amorphous SiO2 with one OH group per six Si atoms (Si36O75H6 model), reaction Si-O + HBr → Si-Br + H-O of one molecule with one Si-O bond, at one 1.63 Å bond picked for a low transition state, with the attacked Si bonded to 4 O, and the leaving O to 2 Si at an angle of 136° to the bond, with the molecule beside it, before it reacts by r2SCAN+rVV10 (remark: the glass is a bond-switching model) -> r(Si_attacked–O_leaving) 1.64 angstrom, distance between the attacked Si and the Br of the molecule 4.29 angstrom, distance between the Br of the molecule and the transferred H 1.44 angstrom, distance between the leaving-group oxygen and the transferring hydrogen 1.83 angstrom
glassy Hf2Si2O5N2, reaction Si-O + NH3 → Si-NH2 + H-O of one molecule with one Si-O bond, at one 1.59 Å bond picked as typical, with the attacked Si bonded to 4 O, and the leaving O to 1 Si and 1 Hf at an angle of 129° to the bond, in the product by r2SCAN+rVV10 (remark: a learned potential made the glass; other bonds change too) -> r(Si_attacked–O_leaving) 3.98 angstrom, distance between the attacked Si and the N of the molecule 1.72 angstrom, distance between the N of the molecule and the transferred H 3.77 angstrom, distance between the leaving-group oxygen and the transferring hydrogen 0.98 angstrom
OSG (SiCOH) with one methyl group per three Si atoms (modeled as Si30C10O55H30), reaction Si-O + CH3OH → Si-OCH3 + H-O of one molecule with one Si-O bond, at one 1.6 Å bond picked as typical, with the attacked Si bonded to 4 O, and the leaving O to 2 Si at an angle of 147° to the bond, in the product by r2SCAN+rVV10 (remark: the glass is a bond-switching model) -> r(Si_attacked–O_leaving) 3.68 angstrom, distance between the attacked Si and the O of the molecule 1.62 angstrom, distance between the O of the molecule and the transferred H 2.35 angstrom, distance between the leaving-group oxygen and the transferring hydrogen 0.97 angstrom
amorphous SiO2 structure of typical density obtained via bond-switching moves, reaction Si-O + HCl → Si-Cl + H-O of one molecule with one Si-O bond, at one 1.64 Å bond picked for a low transition state, with the attacked Si bonded to 4 O, and the leaving O to 2 Si at an angle of 113° to the bond, with the molecule beside it, before it reacts by r2SCAN+rVV10 (remark: the glass is a bond-switching model) -> r(Si_attacked–O_leaving) 1.65 angstrom, distance between the attacked Si and the Cl of the molecule 3.54 angstrom, distance between the Cl of the molecule and the transferred H 1.29 angstrom, distance between the leaving-group oxygen and the transferring hydrogen 2.75 angstrom